DFT results

DD-PBE0 on HSE06 geometries predicts that a Cu interstitial (Cuᵢ) in zinc-blende Si₀.₅Ge₀.₅ (an ordered alloy, charge 0, spin 1/2, about Td symmetry, nucleus: Cu with 4 Si at 2.45 Å and 6 Ge at 2.80 to 2.81 Å, part of the defect and with the most spin) (remark: not checked against measurements; probably depends on the cell's size) has a ⁶³Cu quadrupole coupling constant CQ of 0.00 MHz.

GGA-PBEsol gives a substitutional Si atom (Si_Ru) in hcp Ru (remark: this method missed its lab check) an algebraically smallest eigenvalue of Pij, the elastic dipole tensor (positive if the crystal expands) of -2.5 eV, a middle principal value of the elastic dipole tensor Pij (positive = expands the crystal) of -2.5 eV and a highest principal component of the elastic dipole tensor, P_max (positive for expansion of the host) of -0.5 eV.

rev-vdW-DF2 predicts that an ordered monolayer of the thiol C6H6S (R-SH → RS* + ½ H2, R = phenyl) on bare Cu(111) (4.55 molecules per nm², 2 per cell) (remark: this kind of calculation missed its lab check; without the metal adatoms that real thiolates bind) has a molecular layer thickness, taken as the vertical distance from the uncoated surface's top atom to the layer's top atom, H not counted of 5.7 Å.

rev-vdW-DF2//r2SCAN+rVV10 predicts that the reaction [C6H5S]* + HfCp(NMe2)3 → NMe2* + [C6H5S]Hf(C5H5)(NMe2)2 (HfCp(NMe2)3 = (cyclopentadienyl)tris(dimethylamido)hafnium) at a full inhibitor layer of benzenethiol (bound by PhSH + OH* → C6H5S* + H2O; 4.2 per nm²), less one molecule per cell, on amorphous HfO2 with 6.7 OH per nm² (1.19 nm² cell) (remark: not checked against measurements; from a constrained structure, not a true saddle; one patch of a glass that a learned potential made) has a transition-state energy referenced to the reactants at infinite separation of 0.92 eV and a transition-state energy relative to the adsorbed state of 1.69 eV.

r2SCAN with spin–orbit coupling gives Cu₂MgY₂ (P4/mbm, No. 127) (crystal structure from r2SCAN) a mean Fermi velocity vF of 3.88 ×10⁵ m/s.

detailed balance with unit sticking on r2SCAN+rVV10//rev-vdW-DF2 predicts that AlBr3 adsorbed on W(110) (remark: the same calculation in rev-vdW-DF2 missed its lab check on binding energies; a pose with a barely broken bond is lower; some starts fell apart, so it may be short-lived) has a log10 k_des (s⁻¹) at 200 °C of -16.1, a log10 k_des (s⁻¹) at 300 °C of -10.4 and a log10 k_des (s⁻¹) at 400 °C of -6.5.

harmonic transition-state theory on r2SCAN+rVV10//rev-vdW-DF2 gives the reaction Mo(C6H6)2* → Mo(cyclo[CCHCHCHCHCH])(C6H6)* + H* on Mo(111) (remark: the same calculation in rev-vdW-DF2 missed its lab check on barriers) a log10 of the forward rate constant in s⁻¹ at 200 °C of 8.2, a log10 of the forward rate constant in s⁻¹ at 300 °C of 9.1, a log10 of the forward rate constant in s⁻¹ at 400 °C of 9.8, a lg(k_rev/s⁻¹) at 300 °C, site-normalised, unit coverages of -29.0 and a log10 of the reactive uptake coefficient per gas-surface collision at T = 300 °C of 0.0.

HSE predicts that an Au interstitial (Auᵢ) in low quartz (SiO₂) (minimum-energy configuration at every charge state) (remark: not checked against measurements) has a lowest principal value of the force dipole tensor at defect charge q = +1, Fermi level at the top of the valence band (positive when it dilates the crystal) of 3.2 eV, an intermediate principal component of the defect elastic dipole in charge state +1, Fermi energy at the valence-band maximum, positive for a defect that expands the host of 3.8 eV and a highest elastic dipole principal value for the defect with charge +1, Fermi level at the top of the valence band (expansion positive) of 6.9 eV.

DD-PBE0 predicts that N on O's site in amorphous Ga-Zn oxide (Ga:Zn = 1:1) (at an O site originally bonded to Ga at 1.92 Å, Ga at 1.96 Å, Zn at 2.00 Å, Zn at 2.21 Å) (remark: a learned potential made the glass; not checked against measurements, and a related check on crystals missed; one site in one model) has a reaction energy for filling the oxygen vacancy with ½N₂ (charge state 0 → -1, Fermi level at the CBM, negative if favorable) of -1.83 eV and a reaction energy for filling the oxygen vacancy with ½N₂ (charge state +2 → -1, Fermi level at the CBM, negative if favorable) of -3.70 eV.

LAK on r2SCAN geometries predicts that a Zn atom (bonded to 4 O; 3.37 Å from the defect) at interstitial H (charge -1; as a hydroxyl; nearest metals In at 2.6 Å, Zn at 2.6 Å, Ga at 2.7 Å, In at 2.7 Å and In at 2.7 Å) in InGaZnO₄ in the amorphous state (remark: such values missed their lab check; a learned potential made the glass; metals trap two of the electrons, and in HSE06 such forms are almost never as stable as charge +1) has a ⁶⁷Zn C_Q of -13.5 MHz.

LAK + Landauer transport predicts that the C11b MoSi2(110) / 2.8 Cl atoms per nm² / C11b MoSi2(110) junction (listed from the bottom up, close-packed rows parallel) (remark: the same calculation in r2SCAN missed its lab check on sharp joins of pure metals; an idealized interface; sensitive to the cell, as the crystal has few channels) has an ASR (area-specific resistance) of 8.68 fΩ m², a mean probability of electron backscattering at the interface of 47.5 % and a Landauer conductance per unit cross-sectional area of 0.05471 ×10¹⁵ S/m².

CCSD(T)//PBE0-D3(BJ) gives the gas-phase reaction BI2 → BI + I (remark: not checked against measurements) a bond dissociation enthalpy (BDE) at 298 K of 196.1 kJ mol⁻¹.

ωB97X-D3(BJ) predicts that gaseous Pd(PF3)3⁻ (doublet, anion of: tris(trifluorophosphine)palladium) has a distance from central Pd to ligand P of 2.185 Å, a minimum bond angle θ(P–Pd–P) of 119 deg and a ∠(P–Pd–P)_max of 121 deg.

r²SCAN gives the O-site N dopant in amorphous InGaZnO (In/Ga/Zn = 1/1/2) (O site, d(O–Zn) = 1.96, 1.97, 2.12 Å and d(O–In) = 2.17 Å in the defect-free cell) (remark: a learned potential made the glass; not checked against measurements, and a related check on crystals missed; a single hole may be bound too weakly; one site in one model; the holes would rather be in the valence band) a correlation energy U including structural relaxation of 1.00 eV.

r²SCAN predicts that 3C-SiC (F-43m) with Ge on 6.25% of the Si sites (3.0×10²¹ cm⁻³) (periodic array of neutral dopants, at the undoped r2SCAN lattice, no spin-orbit coupling) (remark: not checked against measurements) has a v_doped/v_undoped (conduction band velocity, supercell folding corrected, at the filling level for one electron per dopant) of 0.99, a spectral weight retained by the unfolded CB at the energy that one electron per dopant would fill it to of 99 %, a Ge contribution to the conduction band at the energy reached by filling it with one electron per dopant of 5.5 % and a pre-doping CB weight on the replaced atom at EF for 1 e⁻ per dopant of 4.7 %.

transition-state theory on HSE06-D3(BJ)//r2SCAN+rVV10 predicts that the etch step HCl(g) → Cl (on 1 Ti) + H (on 1 O) (HCl splitting its H-Cl bond, starting over Ti and O) on hydroxylated anatase TiO₂(001) surface with 4.7 terminal OH per square nanometre (1.28 nm² supercell) (remark: not checked against measurements) has a log10 of the reaction rate per free site (s⁻¹) from the gas at 1 Torr and 25 °C of 4.8, a log10 of the reaction rate per free site (s⁻¹) from the gas at 1 Torr and 250 °C of 4.0, a log10 of the reaction rate per free site (s⁻¹) from the gas at 1 Torr and 600 °C of 3.7, a log10 of the rate constant (s⁻¹) from the adsorbed state at 25 °C of 9.3, a log10 of the rate constant (s⁻¹) from the adsorbed state at 250 °C of 10.5 and a log10 of the rate constant (s⁻¹) from the adsorbed state at 600 °C of 11.1.